DFT results

According to PBEsol ΔSCF on r2SCAN+rVV10 geometries, a surface Ta atom (bonded to 10 Ta, and to N and F of the adsorbate; 0.2 Å above the adsorbate-free surface's top heavy atom) beside reacted NF3 (split into N (on Ta) and 3 × F (on Ta)) on clean Ta(110) surface (adsorbate coverage of 0.81 per nm²) (remark: its lab check passed, but had no case like this; other products may be lower) has a core-level Ta 4f7/2 binding energy (from the Fermi level, calibrated to one measured line) of 22.38 eV and a core-level Ta 4f7/2 binding-energy shift (relative to the substrate's own line) of 0.82 eV.